Calculated properties

When atomic boron adsorbed on ruthenium (0001) with boron preadsorbed at 23.9 atoms/nm² (1.59 nm² of surface per periodic cell) is calculated with optB88-vdW//rev-vdW-DF2 (remark: the same calculation in rev-vdW-DF2 missed its lab check on clean surfaces; the search may have missed a lower arrangement of the layer; the clean surface's cell may differ in width), the coverage-induced change in adsorption energy from the clean surface (positive if weaker) is -0.08 eV.

We ran r²SCAN+rVV10//rev-vdW-DF2 on the reaction 5 AlH3(N(CH3)3)(g) + 2 NiCp(NO)(g) → Ni2Al3(s) + 2 AlCp(g) + 5 N(CH3)3(g) + 5/2 H2(g) + 2 NH3(g) + 2 H2O(g) (remark: this method missed its lab check, putting depositions too far uphill) and found that its ΔE<sub>elec</sub> of reaction is -8.28 eV, its Gibbs reaction energy at 200 °C, all gases at 1 bar each is -11.73 eV, its Gibbs reaction energy at 300 °C, all gases at 1 bar each is -12.55 eV and its Gibbs reaction energy at 400 °C, all gases at 1 bar each is -13.38 eV.

When Mo<sub>Ge</sub> in rutile GeO<sub>2</sub> (spin-polarized, total moment 2 μB at charge state 0 and 3 μB at charge state -1) is calculated with DD-r²SCAN (remark: such values missed their lab check), the PL band width W(0 K) for hole capture by the -1 state is 0.65 eV.

We ran HISS on interstitial H near the Si(111)/Si<sub>3</sub>N<sub>4</sub> interface (interface 1, 2.4 Å deep in Si, 1 bonded Si neighbours when charged +1, 1 when charged -1) (remark: one site in one model; a metastable level in HSE06; the same calculation in HSE06 missed its lab check) and found that its (0/-1) charge transition level above the Si VBM is 1.27 eV.

We ran ωB97M-V/C-PCM//B3LYP-D4 on the aqueous oxidation of the Ge-Ge bond of GeH3-GeH3 (a cluster model of germanium) by H2O2 with NH3 (microsolvated by 3 additional waters, 1 M etchant with its components preassociated, oxidation in a single step) (remark: this method missed its lab check; ωB97M-V's barriers for Ge and SiGe are far above those from measured etch rates) and found that its Δ‡G at 25 °C (greatest increase from the reactants or any preceding local minimum) is 147.0 kJ/mol and its log10 of the reaction rate per bond in 1/s from the Eyring equation at 25 °C with the preassociated etchant complex at 1 M is -13.0.

We ran PBE0-D3(BJ)//ωB97X-D3(BJ) on the gas-phase protolysis of SiF<sub>2</sub>(CH<sub>3</sub>)(N(CH<sub>3</sub>)<sub>2</sub>) by HF to SiF<sub>3</sub>N(CH<sub>3</sub>)<sub>2</sub> + CH<sub>4</sub> (remark: the same calculation in ωB97M-V missed its lab check on activation energies) and found that its activation enthalpy at 298 K relative to the separated reactants on the singlet surface is 120.8 kJ/mol.

When a surface N atom (bonded to H and Si, and to Si of the adsorbate; donating an H bond to N; level with the adsorbate-free surface's top heavy atom) beside the adsorbed product of the step N-SiCl3* + N2H4 → N-SiCl2(NHNH2)* + HCl (earlier: SiCl4 binds at N-H and loses Cl as HCl) on β-Si<sub>3</sub>N<sub>4</sub>(0001) surface with 6.0 NH<sub>2</sub> and 6.0 NH groups per nm² (0.67 nm⁻² coverage) is calculated with r²SCAN on r²SCAN+rVV10 geometries (remark: the product may have lower forms), the ground-state partial charge on N from Bader analysis is -2.04 e and the atoms-in-molecules (AIM) charge on N with the core vacancy present and its charge counted is -1.60 e.

When a V<sub>Al</sub>-Ga<sub>Al</sub> pair in 2H-AlN (charge 0, spin 3/2, about Cs symmetry, nucleus: Ga with 4 N at 1.92 to 1.95 Å, part of the defect, 3.75 Å from the atom with the most spin) is calculated with HSE (remark: the isotropic part lacks core polarization), the principal value of A(⁶⁹Ga) closest to zero is -24.6 MHz, the ⁶⁹Ga A-tensor eigenvalue of intermediate magnitude is -27.7 MHz and the ⁶⁹Ga principal hyperfine coupling constant (largest in magnitude) is -27.8 MHz.

We ran r²SCAN ΔSCF on r²SCAN+rVV10 geometries on a C atom (bonded to O and 2 C) of intact adsorbed acetone on TiO<sub>2</sub>(101) (anatase, clean surface) (0.86 nm⁻² coverage) (remark: less sure, as electrons probably drifted into a level that the hole pulls down) and found that its C 1s core ionization energy (relative to the vacuum level of the surface with no adsorbate, calibrated using one experimental peak) is 293.83 eV.

We ran r²SCAN on an O atom (bonded to 1 In and 2 Ga; 3.11 Å from the defect) at interstitial H (charge -1; as a hydroxyl; nearest metals Ga at 2.3 Å, Ga at 2.3 Å, Zn at 2.8 Å, Zn at 3.0 Å and In at 3.0 Å) in amorphous oxide with a metal composition of In:Ga:Zn = 1:2:1 (remark: not checked against measurements; a learned potential made the glass; metals trap two of the electrons, and in HSE06 such forms are almost never as stable as charge +1; includes a lasting rearrangement of the glass; without the cell's charged background, about 0.2 eV higher per unit of positive charge; with the core hole its sign may differ) and found that its initial-state O 1s core-level shift (CLS) from the mean O binding energy in the defect-free film is -0.48 eV and its initial-state O 1s core-level binding energy shift relative to the same atom in the defect-free structure is -0.21 eV.

When a Ga atom (bonded to 4 O; to 5 O without the defect; 2.30 Å from the defect) at an O vacancy (charge +2; the missing O was bonded to 1 In and 2 Ga; nearest metals In at 2.3 Å, Ga at 2.3 Å, Ga at 2.4 Å, In at 2.9 Å and In at 3.4 Å) in amorphous In-Ga-Zn oxide (In:Ga:Zn = 3:2:1) is calculated with LAK on r²SCAN geometries (remark: such values missed their lab check; a learned potential made the glass; includes a lasting rearrangement of the glass), the gallium-71 quadrupolar coupling C_Q is 29.6 MHz.

We ran binary-encounter-Bethe (BEB) theory on G0W0 levels//ωB97X-D3(BJ) on gaseous CH3CHF2 (name: 1,1-difluoroethane) (remark: this method missed its lab check) and found that its peak electron-impact TICS is 7.18 Å².

We ran r²SCAN ΔSCF on r²SCAN+rVV10 geometries on a Cl atom (in Cl3Si; bonded to Si; one of 3 alike) of reacted SiCl4 (split into Cl3Si (on Si) and Cl (on Si)) on unpassivated Si(111) surface in the 2×2 adatom–rest-atom structure (0.65 nm⁻² coverage) (remark: not checked against measurements; the real surface's full reconstruction is left out; other products may be lower) and found that its Cl 2p3/2 BE shift (reference: Cl attached to Si in SiCl<sub>4</sub> vapor) is -2.08 eV, its Cl 2p3/2 binding-energy shift excluding final-state relaxation, relative to Cl bound to Si in gaseous SiCl<sub>4</sub> is -0.24 eV and its final-state effect on the Cl 2p3/2 core-electron binding energy shift from Cl bonded to Si in gaseous SiCl<sub>4</sub> is -1.84 eV.

When an O atom (bonded to 4 Zn at 1.89 to 2.03 Å) in amorphous In-Zn oxide (In:Zn = 1:3) (defect-free, quenched sample 5) is calculated with LAK on r²SCAN geometries (remark: such values missed their lab check; a learned potential made the glass), the oxygen-17 quadrupolar coupling C_Q is 2.20 MHz.

When Co<sub>In</sub> in bixbyite In<sub>2</sub>O<sub>3</sub> (Ia-3, cubic) (charge -1, spin 3/2, on the In site with 6 O at a mean 2.19 Å, about C2 symmetry, nucleus: In with 6 O at 2.15 to 2.21 Å, 3.33 Å from the atom with the most spin, mean of 2 alike) is calculated with r²SCAN on HSE06 geometries (remark: the isotropic part lacks core polarization), the isotropic part of the ¹¹⁵In hyperfine interaction is -12.5 MHz and the axial component of the ¹¹⁵In hyperfine tensor, (A∥ − a<sub>iso</sub>)/2 is 0.29 MHz.

When interstitial H near the interface of SiO2 on Si0.5Ge0.5(001) strained to Si (5.4 Å into the amorphous SiO2 from interface 1, bonded to 1 O at charge +1, bonded to 1 Si at charge -1) is calculated with HSE (remark: one site in one model; one charge is only metastable; its depth differs with its charge; this method missed its lab check; includes rebonding), the mass-weighted atomic displacement on charge capture or emission, ΔQ (0/-1) is 8.6 amu^½ Å.